DFT results

compound & space group & system & functional & remark & result \\
\hline
monoclinic Pt$_{2}$Co$_{3}$ & C2/m & at the lattice parameters of Co$_{3}$Ni$_{2}$ & DFT-PBEsol & - & mean nearest-neighbor separation 2.374 Å; mean bond length between the Pt site and its 12 nearest neighbours 2.458 Å \\
rhombohedral Sb & - & (10-10) in-plane biaxial strain of -2.25%, no out-of-plane cell relaxation & DFT-PBEsol & - & mean nearest-neighbor separation 2.905 Å; min. Sb–1NN distance 2.905 Å; largest Sb–ligand distance in the first coordination shell 3.238 Å \\
CoPd5Cl2 & - & sheet & DFT-PBEsol & - & mean nearest-neighbor separation 2.568 Å; out-of-plane distance between the outermost atoms 7.003 Å; lattice constant a 3.840 Å; mean bond length between the Cl site and its 4 nearest neighbours 2.537 Å \\
monoclinic SbSeS & C2/m & at the lattice parameters of BiSeS & PBE+D3(BJ) & - & mean nearest-neighbor separation 2.461 Å; average first-shell bond length around the Sb site 2.954 Å \\
hexagonal MoW$_{2}$VS$_{8}$ & P-6m2 & at the lattice parameters of NbW$_{2}$MoS$_{8}$ & PBE+D3(BJ) & - & mean nearest-neighbor separation 2.398 Å; mean bond length between the V site and its 6 nearest neighbours 2.356 Å \\
monoclinic HfGeO$_{4}$ & P2/c & at the lattice parameters of HfTiO$_{4}$ & DFT-PBEsol & - & mean nearest-neighbor separation 1.935 Å; mean bond length between the Ge site and its 6 nearest neighbours 1.951 Å \\
K$_{4}$ZnP$_{2}$ & R$\bar{3}$m, No. 166 & [0001]–[1$\bar{1}$00] shear strain: +4.5% & DFT (r2SCAN) & - & mean nearest-neighbor separation 2.818 Å; min. Zn–1NN distance 2.195 Å; largest Zn–ligand distance in the first coordination shell 2.195 Å \\
orthorhombic Al$_{3}$Ga$_{3}$P$_{4}$As$_{2}$ & Pmm2 & +2% [010] uniaxial strain, lateral dimensions fixed & DFT-PBE & - & mean nearest-neighbor separation 2.418 Å; min. Ga–1NN distance 2.410 Å; largest Ga–ligand distance in the first coordination shell 2.472 Å \\
LuF3 & P-3m1 & +4.5% shear strain between [1-100] and [11-20] & DFT-PBEsol & - & mean nearest-neighbor separation 2.187 Å; min. Lu–1NN distance 2.135 Å; largest Lu–ligand distance in the first coordination shell 2.326 Å \\
GeWTe3 & - & sheet & DFT-PBEsol & - & mean nearest-neighbor separation 2.559 Å; out-of-plane distance between the outermost atoms 3.582 Å; lattice constant a 6.698 Å; mean bond length between the W site and its 6 nearest neighbours 2.779 Å \\
rhombohedral Hf$_{2}$SrBaO$_{6}$ & R3m & - & DFT (LDA) & doubtful & mean nearest-neighbor separation 2.193 Å \\
tetragonal Ru$_{2}$NbTa & P4mm & (110) in-plane biaxial strain of +4.5%, no out-of-plane cell relaxation & DFT (r2SCAN) & - & mean nearest-neighbor separation 2.717 Å; min. Ru–1NN distance 2.622 Å; largest Ru–ligand distance in the first coordination shell 3.344 Å \\
tetragonal FeNi & P4/mmm & +2.25% shear, axes [001] and [110] & DFT-PBE & - & mean nearest-neighbor separation 2.468 Å; min. Ni–1NN distance 2.468 Å; largest Ni–ligand distance in the first coordination shell 2.548 Å \\
monoclinic Ti$_{3}$ZrSi$_{4}$ & Pm & +2.25% shear, axes [001] and [010] & DFT-PBE & - & mean nearest-neighbor separation 2.506 Å; min. Zr–1NN distance 2.638 Å; largest Zr–ligand distance in the first coordination shell 2.872 Å \\
orthorhombic Al$_{2}$YLuO$_{6}$ & Imm2 & at the lattice parameters of LaYAl$_{2}$O$_{6}$ & DFT (r2SCAN) & - & mean nearest-neighbor separation 1.986 Å; mean bond length between the Lu site and its 12 nearest neighbours 2.671 Å \\
monoclinic AlInSc$_{4}$N$_{6}$ & C2/m & +2% [001] uniaxial strain, lateral dimensions fixed & DFT-PBE & - & mean nearest-neighbor separation 2.210 Å; min. Sc–1NN distance 2.190 Å; largest Sc–ligand distance in the first coordination shell 2.357 Å \\
Sn4SSe2Te & Pmmm & +4.5% shear strain between [001] and [010] & DFT (r2SCAN) & - & mean nearest-neighbor separation 2.947 Å; min. S–1NN distance 2.890 Å; largest S–ligand distance in the first coordination shell 3.048 Å \\
MoWTe$_{4}$ & - & ultrathin sheet, strained +0.8% along both in-plane axes & DFT-PBE & - & mean nearest-neighbor separation 2.737 Å; out-of-plane distance between the outermost atoms 3.597 Å; min. Mo–1NN distance 2.736 Å; largest Mo–ligand distance in the first coordination shell 2.738 Å \\
tetragonal SnCdTl$_{2}$Te$_{4}$ & I-42m & at the lattice parameters of Tl$_{2}$CdGeTe$_{4}$ & DFT-PBE & - & mean nearest-neighbor separation 3.019 Å; mean bond length between the Sn site and its 4 nearest neighbours 2.812 Å \\
monoclinic Zn$_{2}$SSe & Cm & +5.4% shear, axes [001] and [010] & DFT-PBEsol & - & mean nearest-neighbor separation 2.350 Å; min. Zn–1NN distance 2.321 Å; largest Zn–ligand distance in the first coordination shell 2.443 Å \\
monoclinic MoFeSi$_{2}$ & P2$_{1}$ & (001) in-plane biaxial strain of +2%, no out-of-plane cell relaxation & DFT-PBEsol & - & mean nearest-neighbor separation 2.351 Å; min. Mo–1NN distance 2.460 Å; largest Mo–ligand distance in the first coordination shell 2.912 Å \\
PtVS$_{2}$Se$_{2}$ & - & ultrathin sheet & DFT-PBEsol & - & mean nearest-neighbor separation 2.410 Å; out-of-plane distance between the outermost atoms 3.033 Å; lattice constant a 3.404 Å; cell parameter along the b axis 6.037 Å; mean bond length between the V site and its 6 nearest neighbours 2.453 Å \\
cubic InLi$_{3}$ & Fm-3m & - & DFT-PBEsol & doubtful & mean nearest-neighbor separation 2.844 Å; lattice constant a 6.569 Å; mean bond length between the In site and its 8 nearest neighbours 2.844 Å \\
cubic ZnS & - & +2% [111] uniaxial strain, lateral dimensions fixed & DFT-PBEsol & - & mean nearest-neighbor separation 2.333 Å; min. Zn–1NN distance 2.333 Å; largest Zn–ligand distance in the first coordination shell 2.346 Å \\
tetragonal InPt$_{5}$As & P4/mmm & at the lattice parameters of Pt$_{5}$InSi & DFT-PBE & - & mean nearest-neighbor separation 2.603 Å; mean bond length between the As site and its 8 nearest neighbours 2.514 Å \\
orthorhombic InS & - & +3% shear, axes [100] and [001] & DFT-PBEsol & - & mean nearest-neighbor separation 2.516 Å; min. S–1NN distance 2.516 Å; largest S–ligand distance in the first coordination shell 2.577 Å \\
cubic AlKO$_{2}$ & - & at the lattice parameters of RbAlO$_{2}$ & DFT-PBE & - & mean nearest-neighbor separation 2.159 Å; mean bond length between the K site and its 20 nearest neighbours 3.424 Å \\
cubic VLuO$_{3}$ & Pm-3m & at the lattice parameters of PrVO$_{3}$ & DFT-PBEsol & - & mean nearest-neighbor separation 2.058 Å; mean bond length between the Lu site and its 12 nearest neighbours 2.688 Å \\
InAl3P2As2 & R3m & -2.25% biaxial strain in the (0001) plane, other dimensions held & DFT-PBEsol & - & mean nearest-neighbor separation 2.386 Å; min. As–1NN distance 2.415 Å; largest As–ligand distance in the first coordination shell 2.594 Å \\
rhombohedral Fe$_{2}$BiLaO$_{6}$ & R3 & (11-20) in-plane biaxial strain of -4.5%, no out-of-plane cell relaxation & DFT-PBE & - & mean nearest-neighbor separation 2.006 Å; min. O–1NN distance 1.903 Å; largest O–ligand distance in the first coordination shell 2.058 Å \\
monoclinic Al$_{6}$Te$_{7}$ & P2$_{1}$/m & at the lattice parameters of Al$_{6}$Se$_{7}$ & DFT-PBEsol & - & mean nearest-neighbor separation 2.630 Å; average first-shell bond length around the Te site 2.670 Å \\
tetragonal Zr$_{2}$HfSr$_{3}$O$_{9}$ & P4/mmm & at the lattice parameters of Sr$_{3}$HfTi$_{2}$O$_{9}$ & DFT (r2SCAN) & - & mean nearest-neighbor separation 2.152 Å; mean bond length between the Zr site and its 6 nearest neighbours 1.995 Å \\